First-principles data

Task: estimate the r2SCAN on r2SCAN+rVV10 geometries result for an O atom (in Cl2MoO; bonded to Mo) of the adsorbed product of the step O-MoOCl3* + H → O-MoOCl2* + HCl (earlier: MoOCl4 binds at O-H and loses Cl as HCl) on α-cristobalite SiO2(101) with 4.9 single silanols per nm² (coverage 0.61 per nm²) (remark: the product may have lower forms).
Answer: atoms-in-molecules (AIM) charge on O in the ground state -0.74 e, Bader charge on core-ionised O, counting the hole's positive charge -0.48 e and extra electrons in the adsorbate's Bader volumes with the core hole relative to the ground state (overestimate of charge transfer) 0.26

Task: estimate the r2SCAN on r2SCAN+rVV10 geometries result for an O atom (bonded to H and C; donating an H bond to O) of intact adsorbed acetic acid on hydroxylated monoclinic HfO2(-111), with 2.3 terminal OH and 2.3 bridging OH per nm² (coverage 0.76 per nm²) (remark: at best metastable, as a reacted form is lower).
Answer: atoms-in-molecules (AIM) charge on O in the ground state -1.24 e, Bader charge on core-ionised O, counting the hole's positive charge -0.71 e and extra electrons in the adsorbate's Bader volumes with the core hole relative to the ground state (overestimate of charge transfer) 0.18